Computed values

[HSE06 hybrid DFT] MgCd2HgTe4 (Pm), at 6 gigapascals: d_max from Hg to its first coordination shell = 2.811 Å, (V − V_0)/V_0 = -11.85 %
[HSE06+D3] Hg2Br3I (Cm), at 2 GPa: d_max from Hg to its first coordination shell = 2.656 Å, (V − V_0)/V_0 = -16.92 %